Simulation summary

With DFT (PBEsol), we obtain for orthorhombic Sc2AlP (Cmcm, #63) a Debye temperature ΘD from the average sound velocity of 485.1 K. With SevenNet-0 (machine-learned potential), we obtain for monoclinic Tl2PbI3Cl (Cm, #8) (remark: doubtful: it relaxed to a cell whose proportions differ from the given one's by over 8%) a Debye temperature ΘD from the average sound velocity of 67.36 K. Calculations on orthorhombic HfTaSi (Ima2, #46) with DFT (PBEsol) yield a Debye temperature ΘD from the average sound velocity of 400.6 K. With HSE12, we obtain for monoclinic Rb2LiAgThO4 (Cm, #8) a Debye temperature ΘD from the average sound velocity of 230.6 K. With DFT (PBEsol), we obtain for monoclinic MgPb4S4Se (C2/m, #12) a Debye temperature ΘD from the average sound velocity of 232.1 K. Calculations on tetragonal NaBaSF (P4/nmm, #129) with DFT (PBEsol) yield a Debye temperature ΘD from the average sound velocity of 280.9 K. Calculations on Cs5CuSb2 (R-3m) with DFT (PBEsol) yield a Debye temperature ΘD from the average sound velocity of 98.84 K. With PET-OMAD-S (machine-learned potential), we obtain for InAl2GaP2Sb2 (Pm) a Debye temperature ΘD from the average sound velocity of 289.4 K. With DFT (PBEsol), we obtain for Ba2MgCdZn2Se6 (C2/m) a Debye temperature ΘD from the average sound velocity of 186.1 K. With hybrid DFT (HSE06), we obtain for tetragonal Ba2SrIn (P4mm, #99) a Debye temperature ΘD from the average sound velocity of 122.4 K. Calculations on tetragonal TiMo2Cr (P4/mmm, #123) with hybrid DFT (HSE06) yield a Debye temperature ΘD from the average sound velocity of 448.0 K. Calculations on InAl3N2As2 (Cm) with MACE-MPA-0 (machine-learned potential) yield a Debye temperature ΘD from the average sound velocity of 342.9 K. With r²SCAN+D3(BJ), we obtain for monoclinic Sr4AgAs (P2/m, #10) a Debye temperature ΘD from the average sound velocity of 143.5 K. With PET-OMAD-S+D3(BJ) (machine-learned potential), we obtain for orthorhombic ordered CsSnBr2.5Cl0.5 (Pmc21, #26) a Debye temperature ΘD from the average sound velocity of 136.6 K. Calculations on tetragonal Li2CuPS4 (I-4, #82) with DFT-LDA yield a Debye temperature ΘD from the average sound velocity of 349.7 K. Calculations on Hf2CS (R3m) with SevenNet-l3i5 (machine-learned potential) yield a Debye temperature ΘD from the average sound velocity of 374.0 K. With DFT (PBEsol), we obtain for orthorhombic NbNiAl2 (Pmmn, #59) a Debye temperature ΘD from the average sound velocity of 487.6 K. Calculations on KHf2N3 (P-3m1) with DFT (PBEsol) yield a Debye temperature ΘD from the average sound velocity of 435.0 K. With DFT (PBEsol), we obtain for trigonal Ba2SeH2 (P-3m1, #164) a Debye temperature ΘD from the average sound velocity of 228.0 K. With DFT (PBEsol), we obtain for Zr2MoPd (P4/mmm) a Debye temperature ΘD from the average sound velocity of 306.5 K. With DFT (r2SCAN), we obtain for tetragonal CaInSe2 (P4/mmm, #123) a Debye temperature ΘD from the average sound velocity of 241.3 K. With hybrid DFT (HSE06), we obtain for orthorhombic Cu2SiS3 (Imm2, #44) a Debye temperature ΘD from the average sound velocity of 387.7 K. With MACE-MPA-0 (machine-learned potential), we obtain for monoclinic Na2LiO3 (Cm, #8) a Debye temperature ΘD from the average sound velocity of 245.7 K. Calculations on tetragonal Mg2SnSe4 (I-42m, #121) with hybrid DFT (HSE06) yield a Debye temperature ΘD from the average sound velocity of 192.3 K.